DFT results

Formula  Space group  Functional  Result
MgNi2O4  Pmma  r2SCAN+U  shear modulus 93 GPa; Young's modulus 232 GPa
Ta2Pt3Se4S4  Pbam  r2SCAN+rVV10  volume 21.4 Å³ per atom